Computed values

| compound | case | theory | remark | lowest single-hop barrier (charge -1, H moves among the metals) [eV] |
|---|---|---|---|---|
| interstitial H in amorphous InGaZnO₄ (cooling rate of 270 × 10¹² K/s) | averaged over sites | DD-PBE0 | a learned potential made the glass; not checked against measurements; in r2SCAN it would probably ionise first at some sites | 0.85 |